Relaxed structures from a DFT study of these cases:
- an O vacancy with added NH near the interface of amorphous SiO2 on amorphous InGaZnO4
- an O vacancy near the interface of amorphous SiO2 on amorphous InGaZnO4

They can include metastable forms and reference structures, such as a clean host or a free molecule. Learned potentials proposed many of the starting structures, and made any amorphous part.

A periodic cell (Ga20HIn20NO149Si35Zn20), relaxed in r2SCAN:
246
Lattice="11 0 0 0 11 0 0 0 26.3236" pbc="T T T"
O 7.652 9.978 0.134
Si 9.35 10.106 0.068
O 4.746 10.298 0.096
O 6.72 1.896 0.407
O 9.772 0.569 0.474
O 1.562 7.468 0.536
Zn 8.832 2.158 0.637
O 4.64 3.756 0.593
Zn 0.459 5.781 0.596
Ga 6.3 0.152 0.73
O 2.147 2.5 0.742
O 2.09 10.424 0.823
In 5.42 5.808 0.96
O 9.558 6.02 1.02
O 6.673 7.476 1.15
O 10.035 9.031 1.106
In 8.673 7.599 1.903
Ga 0.932 8.74 1.901
Zn 3.001 3.881 1.982
In 1.887 1.005 2.215
O 9.047 3.235 2.214
O 1.064 4.731 2.206
O 6.075 10.782 2.493
O 4.299 5.412 2.69
Zn 4.621 9.389 2.697
O 2.71 8.466 2.841
Ga 10.692 3.614 2.892
O 10.951 7.501 3.095
O 0.738 10.263 3.144
O 6.009 2.839 3.174
O 3.513 10.933 3.333
O 0.463 2.027 3.373
O 3.153 2.544 3.45
Zn 7.867 2.495 3.517
O 8.184 8.577 3.661
Ga 5.556 4.507 3.789
Zn 3.66 7.001 3.754
O 7.02 5.619 3.886
Zn 0.795 5.921 3.894
Zn 7.411 10.303 3.885
In 5.037 1.207 4.013
O 5.141 8.223 4.245
Ga 2.245 9.847 4.168
O 8.564 0.831 4.264
O 10.367 4.544 4.518
In 10.647 0.605 4.694
Zn 6.833 7.41 4.827
In 9.95 8.166 4.828
O 2.406 6.147 4.938
Ga 2.566 2.22 5.175
O 6.151 10.892 5.29
O 1.776 0.565 5.411
In 8.4 4.963 5.383
O 4.775 4.598 5.453
O 7.297 3.16 5.589
O 2.674 8.997 5.713
O 8.537 6.983 5.834
O 10.653 9.813 5.771
O 4.271 1.904 5.932
Zn 5.034 9.308 5.973
O 0.17 6.968 6.151
O 10.1 1.879 6.323
O 1.878 3.562 6.288
Ga 3.165 4.995 6.284
In 7.922 1.245 6.389
Zn 10.873 3.67 6.354
Ga 1.879 7.524 6.516
Ga 5.644 3.515 6.739
O 6.197 7.946 6.948
O 9.43 4.771 7.289
In 2.046 10.481 7.259
O 8.233 10.455 7.38
O 3.002 6.389 7.451
Ga 10.05 6.578 7.608
O 4.258 10.165 7.579
Ga 4.547 0.982 7.669
O 6.161 1.854 7.656
O 6.592 4.906 7.679
Zn 10.09 9.796 7.655
Ga 7.54 8.818 7.846
O 4.015 3.921 7.891
O 1.546 8.602 8.174
O 2.793 1.276 8.271
Zn 10.374 1.651 8.335
O 9.223 8.093 8.301
O 0.373 0.016 8.408
Ga 2.395 3.066 8.427
Zn 5.664 6.623 8.359
O 8.492 2.197 8.511
Ga 7.973 4.027 8.604
O 0.556 3.243 8.72
O 0.366 6.077 8.868
In 2.271 6.951 9.412
Ga 6.851 1.483 9.519
O 4.335 7.651 9.475
O 6.858 9.152 9.55
O 5.087 0.713 9.724
In 4.782 9.616 9.747
Zn 4.843 4.137 9.805
Ga 10.773 4.568 9.78
O 8.938 4.958 9.907
O 6.632 3.327 9.973
Zn 0.918 9.648 9.955
O 3.129 3.087 10.229
O 6.288 6.187 10.384
O 3.516 5.582 10.582
O 10.213 10.335 10.612
O 2.845 10.083 10.683
In 3.058 1.117 10.777
In 8.383 9.471 10.896
O 7.712 0.761 11.034
O 1.361 8.023 11.096
O 9.836 2.668 11.24
Ga 7.931 5.932 11.162
Ga 4.779 6.794 11.291
O 0.6 4.96 11.378
Ga 10.443 0.933 11.572
Zn 2.466 4.278 11.593
O 8.962 7.374 11.633
O 1.205 1.377 11.724
In 7.842 2.841 11.825
O 4.739 8.555 12.03
In 0.163 6.895 12.364
O 5.748 2.649 12.472
O 7.579 4.797 12.566
Zn 10.851 3.775 12.742
In 2.665 8.992 12.688
O 7.49 9.416 12.791
O 3.545 1.172 12.885
O 9.832 0.005 13.135
O 4.593 5.889 13.091
Zn 7.822 0.302 13.28
Si 5.021 1.538 13.426
O 2.185 6.99 13.443
O 2.538 4.294 13.475
Ga 5.711 9.206 13.545
O 5.851 0.165 13.583
O 10.216 5.532 13.611
Zn 8.486 7.904 13.594
O 10.398 8.418 13.647
In 5.919 4.344 13.806
O 1.296 10.268 13.771
In 1.65 1.525 13.9
O 8.155 2.119 13.904
Si 3.128 5.739 13.912
Si 10.713 9.952 14.029
N 10.915 2.566 14.159
O 6.579 7.815 14.508
O 4.005 9.278 14.507
O 4.923 2.507 14.761
Si 9.433 2.527 14.899
Si 9.714 5.426 15.138
H 4.078 2.417 15.293
O 8.991 4.024 15.426
O 8.612 6.644 15.352
O 6.311 5.282 15.517
O 3.456 5.724 15.51
Si 6.971 6.716 15.648
O 10.195 10.137 15.557
O 2.626 1.797 15.722
O 10.961 5.647 16.13
Si 4.017 9.651 16.104
O 9.444 1.585 16.228
O 5.279 10.646 16.288
Si 9.369 0.032 16.62
O 7.792 10.658 16.619
O 2.696 10.381 16.686
Si 3.571 5.123 17.014
O 4.293 8.378 17.038
Si 2.543 0.965 17.09
O 4.354 3.714 17.052
O 6.687 7.274 17.137
Si 6.415 0.179 17.293
O 6.254 1.792 17.408
O 2.061 4.917 17.584
Si 0.536 5.464 17.611
O 1.173 1.169 17.922
Si 5.271 7.44 17.913
Si 4.927 2.537 17.992
O 4.427 6.069 18.025
O 3.753 1.419 18.093
O 9.977 10.75 18.088
O 0.529 6.948 18.27
O 10.587 4.487 18.493
O 6.283 10.572 18.788
Si 10.97 0.736 18.901
O 10.074 2.018 19.316
O 5.329 3.137 19.439
O 5.684 8.071 19.355
O 2.541 8.029 19.645
Si 1.066 7.352 19.723
Si 10.344 3.533 19.775
Si 5.756 9.595 19.947
O 0.536 0.005 20.222
O 3.112 4.132 20.425
O 0.072 8.413 20.432
O 4.229 9.913 20.396
O 1.189 6.022 20.628
O 0.666 3.479 20.702
Si 4.681 3.899 20.691
O 9.109 4.074 20.7
O 5.316 5.374 20.917
Si 3.247 8.749 20.922
Si 1.736 4.592 21.115
Si 0.568 9.746 21.225
O 6.63 9.768 21.288
O 4.005 7.609 21.8
O 2.073 9.463 21.774
O 4.897 3.03 22.037
Si 5.023 6.4 22.132
Si 8.795 3.962 22.282
O 7.487 3.054 22.541
O 6.467 7.002 22.493
O 10.658 10.018 22.509
O 1.927 4.708 22.709
O 8.899 8.084 22.848
Si 6.641 10.372 22.811
O 5.979 0.849 22.866
Si 6.052 2.446 23.003
O 10.12 3.408 23.026
O 8.54 5.43 22.989
Si 7.877 6.903 23.235
O 8.209 10.626 23.156
O 4.391 5.534 23.377
Si 9.39 9.558 23.363
Si 2.926 5.042 23.92
O 5.964 9.387 23.876
O 5.741 2.89 24.532
Si 10.552 3.428 24.593
O 2.368 6.332 24.742
O 0.724 2.341 24.83
O 2.96 3.678 24.809
O 7.633 6.945 24.849
O 9.777 9.54 24.927
O 2.98 0.908 25.143
O 2.837 9.072 25.097
O 10.897 4.921 25.179
Si 2.232 2.353 25.447
O 9.123 3.165 25.357
In 6.19 8.447 25.649
In 8.707 5.265 25.665
Si 2.761 7.561 25.727
Si 3.151 10.463 25.917
Si 5.935 3.214 26.104
O 4.316 7.271 26.206
O 6.867 4.556 26.314

A periodic cell (Ga20HIn20NO149Si35Zn20, charge +1, net moment 1 μB), relaxed in r2SCAN:
246
Lattice="11 0 0 0 11 0 0 0 26.3236" pbc="T T T"
Si 9.311 10.094 0.109
O 4.735 10.288 0.09
O 7.618 9.974 0.184
O 6.712 1.896 0.391
O 9.755 0.561 0.467
O 1.552 7.474 0.51
Zn 8.825 2.158 0.614
O 4.638 3.75 0.566
Zn 0.447 5.791 0.58
Ga 6.273 0.163 0.731
O 2.155 2.506 0.736
O 2.075 10.419 0.812
In 5.407 5.797 0.911
O 9.541 6.029 0.994
O 6.637 7.474 1.158
O 10.005 9.043 1.163
In 8.629 7.585 1.891
Ga 0.925 8.746 1.876
Zn 3.005 3.888 1.967
In 1.883 1.01 2.196
O 9.053 3.244 2.19
O 1.067 4.743 2.191
O 6.052 10.809 2.5
O 4.309 5.421 2.668
Zn 4.614 9.4 2.685
O 2.717 8.475 2.823
Ga 10.695 3.629 2.866
O 10.973 7.499 3.076
O 0.732 10.268 3.14
O 6.012 2.863 3.17
O 3.5 10.953 3.327
O 0.473 2.047 3.362
O 3.152 2.565 3.447
Zn 7.865 2.503 3.477
Zn 3.676 7.01 3.727
O 8.167 8.573 3.666
Ga 5.565 4.537 3.772
O 7.026 5.657 3.9
Zn 0.817 5.929 3.874
Zn 7.405 10.312 3.864
In 5.027 1.23 4
Ga 2.245 9.848 4.145
O 8.56 0.847 4.242
O 5.14 8.246 4.253
O 10.371 4.553 4.505
In 10.643 0.626 4.663
In 9.965 8.188 4.776
O 2.425 6.157 4.923
Zn 6.839 7.436 4.853
Ga 2.542 2.235 5.16
O 6.166 10.925 5.287
O 1.747 0.587 5.419
O 4.78 4.613 5.439
In 8.411 4.977 5.363
O 7.304 3.189 5.586
O 2.658 9.029 5.703
O 10.587 9.848 5.754
O 4.244 1.913 5.917
O 8.589 6.991 5.857
Zn 5.034 9.34 5.955
O 0.191 7.005 6.1
O 10.106 1.886 6.318
O 1.87 3.576 6.309
Zn 10.858 3.682 6.317
Ga 3.171 5.012 6.269
In 7.918 1.259 6.352
Ga 1.894 7.541 6.487
Ga 5.659 3.547 6.719
O 6.222 7.987 6.944
O 9.439 4.8 7.299
In 2.008 10.506 7.257
O 3.015 6.413 7.436
Ga 10.013 6.645 7.513
O 8.191 10.537 7.481
Ga 4.522 1 7.628
O 6.146 1.876 7.609
Zn 10.055 9.838 7.614
O 4.244 10.181 7.557
O 6.591 4.948 7.669
O 4.017 3.935 7.876
Ga 7.534 8.861 7.882
O 1.544 8.631 8.15
O 2.764 1.29 8.263
Zn 10.362 1.681 8.331
Zn 5.67 6.643 8.331
O 9.227 8.145 8.296
Ga 2.385 3.087 8.389
O 0.317 0.014 8.468
O 8.498 2.257 8.484
Ga 7.979 4.07 8.583
O 0.558 3.259 8.787
O 0.353 6.162 8.8
Ga 6.833 1.52 9.418
In 2.274 7.002 9.38
O 4.359 7.667 9.457
O 6.87 9.148 9.599
O 5.072 0.733 9.67
Ga 10.782 4.686 9.703
In 4.78 9.64 9.706
Zn 4.848 4.163 9.765
O 6.622 3.346 9.936
Zn 0.893 9.643 9.946
O 8.944 4.868 9.977
O 3.135 3.098 10.213
O 6.3 6.173 10.406
O 3.499 5.61 10.541
O 2.797 10.118 10.618
In 3.091 1.131 10.742
O 7.721 0.79 10.879
In 8.395 9.728 10.863
O 10.367 10.389 10.933
O 1.362 8.02 11.083
Ga 7.932 5.897 11.212
Ga 4.783 6.8 11.262
O 0.543 5.008 11.364
Zn 2.384 4.336 11.476
O 9.901 2.569 11.585
O 8.999 7.319 11.673
In 7.865 2.787 11.757
Ga 10.698 0.933 11.906
O 4.751 8.564 12.001
O 1.388 1.692 12.078
O 5.876 2.503 12.411
In 0.112 6.946 12.373
O 7.565 4.712 12.579
O 3.786 0.819 12.733
In 2.684 9.006 12.655
Zn 10.85 3.817 12.766
O 7.572 9.523 12.774
O 4.513 5.761 13.04
Si 5.144 1.433 13.395
O 2.392 4.237 13.431
O 2.144 6.933 13.395
O 9.976 0.176 13.493
Zn 8.486 7.945 13.525
Ga 5.746 9.225 13.507
Zn 7.968 0.25 13.624
O 10.222 5.479 13.691
O 10.369 8.459 13.723
O 6.013 0.143 13.818
In 5.848 4.222 13.775
O 1.37 10.177 13.756
In 2.434 2.061 13.919
Si 3.073 5.696 13.878
O 8.133 2.155 14.049
Si 10.844 9.938 14.191
O 6.599 7.736 14.301
O 4.58 2.492 14.503
N 10.844 2.833 14.472
O 4.058 9.233 14.471
Si 9.23 2.589 15.143
Si 9.679 5.49 15.217
H 0.496 2.895 15.273
O 6.303 5.257 15.427
O 8.579 6.684 15.385
O 3.378 5.674 15.465
Si 6.912 6.711 15.538
O 8.94 4.1 15.634
O 10.359 10.101 15.75
O 1.947 1.98 15.87
Si 3.977 9.655 16.052
O 10.957 5.676 16.167
O 9.502 1.566 16.349
O 5.31 10.51 16.335
O 2.674 10.523 16.435
O 7.828 10.671 16.533
Si 9.414 10.98 16.722
O 6.516 7.385 16.945
O 4.357 3.73 16.959
Si 3.541 5.11 16.983
O 4.062 8.393 17.046
Si 2.371 0.993 17.076
Si 6.44 0.152 17.26
O 6.218 1.765 17.285
O 2.041 4.903 17.584
Si 0.533 5.488 17.656
Si 5.158 7.492 17.829
O 3.684 1.445 17.923
Si 4.891 2.524 17.874
O 4.396 6.078 17.966
O 1.157 0.956 18.13
O 9.86 10.726 18.243
O 0.534 6.971 18.301
O 10.566 4.498 18.501
O 6.381 10.614 18.783
Si 10.879 0.691 19.064
O 5.675 8.111 19.242
O 10.028 2.039 19.338
O 5.29 3.085 19.343
O 2.564 8.067 19.628
Si 1.11 7.36 19.748
Si 10.32 3.552 19.794
Si 5.801 9.607 19.901
O 4.276 9.943 20.346
O 0.351 0.018 20.439
O 3.105 4.031 20.411
O 0.123 8.39 20.506
Si 4.686 3.839 20.63
O 1.275 6.002 20.595
O 0.651 3.476 20.694
O 9.104 4.119 20.722
O 5.279 5.336 20.845
Si 3.298 8.782 20.892
Si 1.756 4.554 21.103
Si 0.594 9.708 21.342
O 6.667 9.722 21.252
O 4.053 7.618 21.742
O 2.148 9.51 21.762
O 4.955 2.978 21.97
Si 5.023 6.367 22.068
Si 8.808 3.95 22.306
O 6.483 6.93 22.424
O 7.521 3.015 22.542
O 1.922 4.681 22.695
O 10.78 9.853 22.704
O 6.033 0.809 22.847
Si 6.703 10.337 22.773
O 8.896 8.027 22.859
Si 6.08 2.407 22.976
O 10.148 3.399 23.019
O 8.533 5.39 23.066
O 8.281 10.585 23.087
Si 7.848 6.871 23.242
O 4.381 5.518 23.32
Si 9.403 9.479 23.41
O 6.039 9.349 23.843
Si 2.925 5.036 23.895
O 5.734 2.864 24.498
Si 10.566 3.42 24.59
O 2.37 6.335 24.708
O 0.733 2.331 24.832
O 2.965 3.681 24.798
O 7.57 6.93 24.849
O 9.684 9.451 24.992
O 2.988 0.91 25.142
O 2.83 9.076 25.076
O 10.906 4.913 25.178
O 9.13 3.159 25.34
Si 2.242 2.356 25.439
In 8.704 5.259 25.632
In 6.174 8.454 25.648
Si 2.752 7.561 25.699
Si 3.14 10.46 25.905
Si 5.929 3.205 26.068
O 4.305 7.271 26.18
O 6.863 4.545 26.279

A periodic cell (Ga20HIn20NO149Si35Zn20, charge +6), relaxed in r2SCAN:
246
Lattice="11 0 0 0 11 0 0 0 26.3236" pbc="T T T"
O 7.599 10.008 0.138
Si 9.289 10.114 0.062
O 4.625 10.265 0.3
O 6.705 1.918 0.41
O 9.735 0.563 0.543
Zn 0.463 5.784 0.55
Zn 8.813 2.169 0.615
O 4.632 3.789 0.579
O 1.546 7.461 0.551
Ga 6.251 0.179 0.713
O 2.055 2.525 0.707
O 1.927 10.382 0.802
In 5.448 5.825 0.928
O 9.561 5.997 1.004
O 9.991 9.048 1.103
O 6.722 7.471 1.173
Ga 0.878 8.812 1.828
Zn 3.004 3.921 1.865
In 8.7 7.578 1.957
In 1.767 1.036 2.135
O 9.135 3.168 2.232
O 1.06 4.782 2.226
Zn 4.485 9.506 2.467
O 6.043 10.901 2.505
O 4.309 5.489 2.671
O 2.575 8.532 2.843
Ga 10.725 3.674 2.946
O 10.851 7.57 3.107
O 3.407 0 3.232
O 6.051 2.97 3.203
O 0.632 10.364 3.156
O 3.166 2.611 3.315
Zn 7.859 2.502 3.459
O 0.585 2.156 3.599
Zn 3.611 7.076 3.643
O 8.164 8.624 3.735
In 4.939 1.322 3.834
Ga 5.552 4.628 3.784
Zn 0.772 6.02 3.844
O 7.043 5.727 3.927
Zn 7.303 10.338 3.906
O 5.074 8.364 4.074
Ga 2.177 9.928 4.149
O 8.513 0.863 4.275
O 10.313 4.618 4.556
In 10.6 0.611 4.721
Zn 6.761 7.508 4.723
Ga 2.354 2.302 4.949
O 2.384 6.225 4.917
In 9.945 8.257 4.88
O 5.976 0.008 5.263
O 1.779 0.591 5.413
In 8.377 5.048 5.412
O 4.802 4.77 5.466
O 4.158 2.076 5.728
O 7.271 3.252 5.707
O 2.715 9.059 5.682
Zn 4.867 9.353 5.814
O 10.821 9.831 5.872
O 8.595 7.054 6.014
O 1.788 3.595 6.22
Ga 3.106 4.988 6.199
O 0.19 7.021 6.178
Zn 10.795 3.697 6.33
In 7.844 1.274 6.358
O 10.043 1.891 6.363
Ga 1.925 7.556 6.453
Ga 5.602 3.581 6.692
O 6.11 7.974 6.684
O 8.258 10.303 6.914
Ga 4.423 0.982 7.188
In 1.897 10.497 7.242
O 9.334 4.799 7.409
O 3.158 6.446 7.38
O 4.296 10.195 7.516
O 5.972 1.861 7.623
Ga 9.992 6.654 7.574
Ga 7.465 8.806 7.632
Zn 9.998 9.833 7.681
O 3.897 3.912 7.792
O 6.41 4.902 7.879
Zn 5.275 6.64 7.882
O 2.819 1.23 8.206
O 1.614 8.606 8.158
Zn 10.31 1.661 8.325
Ga 2.337 3.01 8.341
O 9.106 8.113 8.434
O 8.352 2.103 8.515
Ga 7.958 4.043 8.645
O 0.259 10.995 8.56
O 0.513 3.222 8.744
O 0.368 6.161 8.841
O 6.913 9.471 9.288
Ga 6.677 1.56 9.378
In 2.388 6.963 9.357
O 4.477 7.679 9.38
Zn 4.856 4.09 9.581
In 4.832 9.689 9.655
Ga 10.879 4.661 9.754
Zn 0.956 9.516 9.936
O 6.627 3.335 10.03
O 5.25 0.692 10.116
O 3.083 3.052 10.162
O 9.033 4.545 10.165
O 3.799 5.566 10.449
O 6.746 6.677 10.602
In 8.352 8.746 10.594
O 2.859 10.07 10.605
In 3.018 1.09 10.685
O 10.202 9.764 10.781
Ga 5.008 6.842 11.137
O 1.547 7.931 11.079
O 8.576 1.079 11.319
O 0.769 4.989 11.343
Ga 8.085 5.725 11.34
Zn 2.705 4.376 11.488
Ga 10.325 0.399 11.56
O 0.997 1.177 11.708
O 9.209 7.117 11.698
In 7.769 2.838 11.931
O 4.783 8.515 11.956
In 0.235 6.958 12.358
O 5.712 2.614 12.479
O 7.556 9.32 12.527
O 7.578 4.691 12.738
In 2.786 8.92 12.65
O 3.526 1.061 12.789
O 10.21 2.824 12.822
Zn 7.893 0.161 13.13
Zn 0.605 4.213 13.145
O 4.554 5.775 13.067
O 9.964 0.026 13.434
O 5.905 0.086 13.422
Si 5.01 1.428 13.357
O 2.467 4.3 13.438
Ga 5.787 9.142 13.443
O 2.175 6.976 13.477
Zn 8.505 7.905 13.568
O 10.35 5.5 13.708
O 10.381 8.351 13.739
In 1.669 1.178 13.791
O 1.342 10.076 13.825
N 10.518 2.265 13.916
In 5.809 4.257 13.91
Si 3.147 5.762 13.937
O 7.894 1.971 14.095
Si 10.78 9.811 14.247
O 6.691 7.764 14.4
O 4.097 9.216 14.43
O 4.812 2.362 14.716
Si 9.075 2.385 15.088
H 3.956 2.337 15.214
Si 9.767 5.418 15.222
O 9.116 3.941 15.438
O 8.645 6.58 15.396
O 6.352 5.257 15.525
O 3.447 5.681 15.508
O 2.303 1.846 15.61
Si 6.997 6.701 15.632
O 10.311 10.001 15.771
Si 4.056 9.634 16.033
O 0.029 5.574 16.175
O 5.341 10.597 16.219
O 9.557 1.463 16.281
O 2.708 10.427 16.443
O 7.825 10.627 16.655
Si 9.405 10.905 16.778
Si 2.448 0.953 16.981
O 4.383 3.711 16.961
Si 3.588 5.111 17.039
O 4.236 8.387 17.021
O 6.652 7.351 17.054
Si 6.418 0.155 17.285
O 6.25 1.774 17.356
O 2.095 4.897 17.626
Si 0.576 5.454 17.688
O 1.131 1.05 17.891
O 3.708 1.423 17.886
Si 4.907 2.52 17.924
Si 5.255 7.467 17.886
O 4.465 6.067 18
O 0.54 6.952 18.289
O 9.944 10.701 18.264
O 10.6 4.478 18.522
O 6.238 10.59 18.784
Si 10.988 0.72 18.988
O 10.103 2.024 19.331
O 5.683 8.084 19.321
O 5.226 3.098 19.393
O 2.542 8.009 19.677
Si 10.339 3.537 19.813
Si 1.044 7.377 19.753
Si 5.732 9.594 19.939
O 0.614 0.059 20.308
O 3.082 4.204 20.43
O 0.074 8.475 20.431
O 4.209 9.899 20.403
Si 4.644 3.889 20.666
O 9.083 4.083 20.7
O 1.133 6.05 20.669
O 0.65 3.498 20.755
O 5.33 5.344 20.909
Si 3.245 8.727 20.959
Si 1.71 4.627 21.15
Si 0.598 9.768 21.274
O 6.591 9.752 21.3
O 4.019 7.586 21.812
O 2.084 9.432 21.833
O 4.846 3.014 22.011
Si 5.034 6.372 22.124
Si 8.755 3.959 22.274
O 7.439 3.073 22.533
O 6.469 7.002 22.489
O 10.666 10.04 22.546
O 1.912 4.729 22.745
O 8.91 8.081 22.841
Si 6.612 10.39 22.803
O 5.948 0.855 22.861
Si 6.007 2.453 22.977
O 10.072 3.37 23.012
O 8.539 5.415 23.042
O 8.185 10.619 23.142
Si 7.882 6.906 23.216
Si 9.381 9.559 23.347
O 4.408 5.516 23.386
Si 2.954 5.009 23.928
O 5.939 9.437 23.921
O 5.711 2.888 24.52
Si 10.559 3.392 24.546
O 0.72 2.303 24.773
O 2.979 3.624 24.792
O 2.401 6.252 24.834
O 7.634 6.968 24.841
O 9.719 9.571 24.93
O 10.885 4.9 25.149
O 2.822 9.04 25.112
O 2.966 0.871 25.196
Si 2.213 2.325 25.41
O 9.158 3.168 25.386
In 8.699 5.286 25.607
In 6.225 8.416 25.647
Si 2.765 7.533 25.751
Si 3.069 10.421 25.946
Si 5.923 3.228 26.073
O 6.88 4.551 26.306
O 4.33 7.306 26.252

A periodic cell (Ga20HIn20NO149Si35Zn20, charge +4), relaxed in HSE06:
246
Lattice="11 0 0 0 11 0 0 0 26.3236" pbc="T T T"
O 6.862 4.566 0.013
Si 9.306 10.105 0.048
O 7.607 10.003 0.158
O 4.571 10.346 0.323
O 6.688 1.926 0.394
O 9.773 0.549 0.46
Zn 8.851 2.144 0.451
Zn 0.457 5.82 0.509
O 1.573 7.479 0.541
O 4.623 3.799 0.575
Ga 6.241 0.18 0.676
O 2.02 2.519 0.693
O 1.905 10.399 0.795
In 5.43 5.84 0.918
O 9.573 6.013 1.056
O 6.767 7.44 1.11
O 10.005 9.048 1.101
Zn 2.998 3.917 1.832
Ga 0.876 8.833 1.811
In 8.717 7.608 1.942
In 1.754 1.043 2.124
O 9.192 3.151 2.096
O 1.071 4.798 2.204
Zn 4.462 9.563 2.439
O 6.041 10.963 2.478
O 4.333 5.517 2.673
O 2.556 8.564 2.83
Ga 10.72 3.689 2.878
O 10.862 7.602 3.118
Zn 7.884 2.455 3.231
O 0.628 10.402 3.152
O 3.389 0.042 3.252
O 3.179 2.642 3.299
O 6.085 2.992 3.274
O 0.59 2.188 3.581
Zn 3.615 7.119 3.626
O 8.164 8.642 3.721
In 4.932 1.358 3.825
Ga 5.545 4.65 3.799
Zn 0.79 6.035 3.789
Zn 7.314 10.379 3.842
O 7.022 5.749 3.952
O 5.066 8.415 4.034
Ga 2.166 9.942 4.128
O 8.531 0.904 4.222
O 10.279 4.628 4.498
In 10.592 0.642 4.697
Zn 6.737 7.551 4.678
Ga 2.326 2.328 4.908
O 2.38 6.266 4.908
In 9.945 8.259 4.866
O 6.026 0.119 5.246
O 1.736 0.634 5.423
In 8.379 5.065 5.376
O 4.777 4.802 5.484
O 4.115 2.106 5.708
O 2.659 9.11 5.684
O 7.256 3.335 5.835
Zn 4.921 9.437 5.762
O 10.737 9.867 5.845
O 8.63 7.045 6.002
O 1.753 3.639 6.146
Zn 10.777 3.707 6.247
Ga 3.063 5.004 6.184
O 0.198 7.066 6.193
In 7.784 1.305 6.262
O 10 1.923 6.335
Ga 1.927 7.59 6.429
Ga 5.573 3.628 6.711
O 6.134 8.026 6.673
O 8.193 10.411 7.025
Ga 4.366 1.031 7.164
In 1.861 10.532 7.223
O 9.319 4.827 7.409
O 3.141 6.473 7.37
Ga 9.968 6.684 7.544
O 4.276 10.248 7.487
O 5.896 1.919 7.626
Ga 7.45 8.859 7.654
Zn 9.963 9.884 7.658
O 3.82 3.943 7.793
Zn 5.229 6.704 7.794
O 6.321 4.922 7.977
O 2.794 1.248 8.223
O 1.632 8.649 8.174
Zn 10.277 1.694 8.281
Ga 2.328 3.015 8.412
O 9.092 8.147 8.421
O 0.238 0.028 8.546
O 8.314 2.14 8.517
Ga 7.953 4.062 8.614
O 0.513 3.238 8.768
O 0.352 6.201 8.842
Ga 6.636 1.616 9.329
In 2.367 6.995 9.34
O 4.464 7.732 9.343
O 6.879 9.42 9.335
Zn 4.877 4.168 9.533
In 4.799 9.752 9.547
Ga 10.875 4.693 9.736
Zn 0.977 9.545 9.929
O 5.269 0.706 10.115
O 6.625 3.349 10.06
O 9.034 4.564 10.144
O 3.104 3.059 10.207
O 3.813 5.62 10.445
O 6.786 6.696 10.606
In 8.364 8.738 10.596
O 2.894 10.089 10.614
In 3.067 1.1 10.729
O 10.215 9.755 10.79
Ga 5.04 6.922 11.014
O 1.572 7.938 11.103
O 0.783 5.008 11.326
Ga 8.099 5.712 11.337
O 8.64 1.084 11.382
Zn 2.754 4.423 11.512
Ga 10.361 0.366 11.603
O 9.223 7.105 11.704
O 1.03 1.146 11.764
In 7.755 2.813 11.904
O 4.782 8.46 12.011
In 0.248 6.951 12.351
O 5.745 2.575 12.522
O 7.573 9.293 12.542
O 7.594 4.655 12.717
In 2.809 8.859 12.679
O 3.565 1.042 12.825
O 10.245 2.788 12.908
Zn 7.922 0.144 13.138
Zn 0.618 4.233 13.121
O 4.545 5.675 13.127
Si 5.046 1.394 13.398
O 5.932 0.052 13.456
O 2.458 4.256 13.462
O 2.191 6.92 13.489
Ga 5.816 9.102 13.458
O 10.001 10.986 13.467
Zn 8.53 7.883 13.575
O 10.351 5.484 13.715
In 1.708 1.121 13.816
O 10.409 8.316 13.756
In 5.841 4.235 13.916
O 1.367 10.027 13.86
N 10.545 2.22 13.963
Si 3.149 5.702 13.978
O 7.917 1.948 14.125
Si 10.799 9.773 14.271
O 6.736 7.74 14.44
O 4.132 9.193 14.454
O 4.843 2.333 14.748
Si 9.085 2.348 15.126
H 3.992 2.3 15.242
Si 9.799 5.383 15.237
O 8.681 6.538 15.433
O 9.165 3.902 15.464
O 6.393 5.225 15.528
O 2.329 1.774 15.628
O 3.423 5.655 15.554
Si 7.037 6.664 15.659
O 10.302 9.952 15.787
Si 4.099 9.597 16.056
O 0.074 5.541 16.171
O 9.562 1.417 16.311
O 5.362 10.581 16.251
O 2.747 10.369 16.479
O 7.831 10.602 16.709
Si 9.413 10.86 16.805
Si 2.477 0.895 17.003
O 4.372 3.688 16.996
O 4.301 8.345 17.023
Si 3.595 5.098 17.08
O 6.701 7.292 17.09
Si 6.424 0.138 17.331
O 6.254 1.756 17.388
O 2.108 4.912 17.683
Si 0.577 5.433 17.702
O 1.159 0.975 17.904
O 3.723 1.393 17.905
Si 5.304 7.437 17.914
Si 4.909 2.499 17.953
O 4.5 6.045 18.019
O 0.482 6.928 18.299
O 9.974 10.637 18.275
O 10.606 4.419 18.485
O 6.236 10.581 18.823
Si 0.016 0.655 19.001
O 10.137 1.965 19.303
O 5.724 8.075 19.335
O 5.224 3.079 19.414
O 2.491 8.001 19.649
Si 10.36 3.48 19.782
Si 1.011 7.349 19.759
Si 5.728 9.581 19.979
O 0.624 0.002 20.324
O 4.188 9.857 20.378
O 3.099 4.192 20.466
O 0.044 8.432 20.461
O 9.073 3.995 20.623
O 1.113 6.008 20.641
O 0.672 3.461 20.712
Si 4.655 3.872 20.694
O 5.367 5.312 20.921
Si 3.224 8.69 20.927
Si 1.704 4.602 21.145
Si 0.59 9.717 21.3
O 6.569 9.761 21.332
O 3.999 7.535 21.752
O 2.08 9.374 21.835
O 4.863 2.981 22.018
Si 5.024 6.35 22.114
Si 8.755 3.949 22.205
O 7.456 3.05 22.508
O 6.425 7.015 22.524
O 10.675 10.007 22.572
O 1.875 4.731 22.738
O 8.523 5.438 22.832
O 8.872 8.091 22.797
Si 6.622 10.385 22.842
O 5.963 0.853 22.914
O 10.094 3.43 22.948
Si 6.032 2.448 22.99
O 8.198 10.624 23.139
Si 7.884 6.88 23.155
Si 9.364 9.544 23.347
O 4.372 5.492 23.354
Si 2.919 5.018 23.917
O 5.952 9.452 23.968
O 5.729 2.931 24.515
Si 10.517 3.471 24.503
O 0.658 2.358 24.766
O 2.934 3.641 24.791
O 2.413 6.287 24.808
O 7.686 6.893 24.787
O 9.685 9.486 24.93
O 10.855 4.946 25.137
O 2.823 9.066 25.11
O 2.891 0.886 25.164
O 9.076 3.223 25.255
Si 2.151 2.344 25.392
In 6.322 8.37 25.6
In 8.707 5.284 25.695
Si 2.783 7.557 25.738
Si 3.042 10.453 25.937
Si 5.916 3.247 26.076
O 4.346 7.324 26.233
